DFT results

We ran TASK on an O vacancy with added NH near the interface of SiO2 on Si(001) (model 2) (0.2 Å into the amorphous SiO2 from interface 1) (remark: one site in one model; one charge is only metastable; the passivant doesn't stay bonded at the defect; the same calculation in HSE06 missed its lab check) and found that its (0/-1) charge transition level above the Si VBM is 2.71 eV, its (0/-2) charge transition level above the Si VBM is 1.90 eV and its (-1/-2) charge transition level above the Si VBM is 1.09 eV.
When an O vacancy near the interface of HfO2/SiO2 on the (001) surface of Si (1.7 Å into the amorphous SiO2 from interface 3, the second interface of SiO2 with HfO2, at a site bonded to 2 Si) is calculated with HSE06 (remark: one site in one model; not converged with the cell's size; this method missed its lab check), the (+2/0) charge transition level above the Si VBM is 0.03 eV, the energy from the +2/0 defect level up to the conduction band minimum of silicon is 1.10 eV, the thermodynamic charge-state transition energy (+2/0) measured from the valence band top of amorphous HfO2 is 3.25 eV, the energy from the +2/0 transition level up to the amorphous HfO2 CBM is 2.31 eV, the thermodynamic charge-state transition energy (+2/0) measured from the valence band top of amorphous SiO2 is 3.86 eV and the energy from the +2/0 transition level up to the amorphous SiO2 CBM is 3.61 eV.